Computed values

Ca3Ag3PAs2 (P-6), (0001)-plane biaxial strain: -1.2% | MACE-MPA-0 (machine-learned potential) | atomic volume 21.1 Å^3/atom
Ta3NbC4 (Cmmm), ε_[001] = +3%, uniaxial | PBEsol | DOS near E_F (about ±0.2 eV) 0.329 states/eV per atom